DFT results

rhombohedral InScO3 (space group R3m, #160) / r2SCAN meta-GGA / calculated Eg (direct): 2.808 eV
tetragonal RaCd2P2 (space group I4/mmm, #139), neutral point defect V(Cd), 25-atom cell / r2SCAN meta-GGA / average outward relaxation of the first-neighbor shell around the defect: -0.093 angstrom / maximum change in position of a host atom: 0.287 angstrom
cubic La2AuGe (space group Fm-3m, #225), (110) surface plane, 10.5 Å film / HSE06 hybrid DFT / density of states within about 0.2 eV of the Fermi energy: 0.658 states/eV per atom
orthorhombic Cu2PdSn (space group Pmn21, #31) / r2SCAN meta-GGA / cell length a: 4.405 angstrom / lattice parameter b: 4.849 angstrom / c: 5.506 angstrom